* MoZrCN (space group P4/mmm): PBEsol bulk modulus B0 299 GPa
* MgCdCl4 (space group P2/m, monoclinic): PET-OMat-S+D3(BJ) (machine-learned potential) bulk modulus B0 21 GPa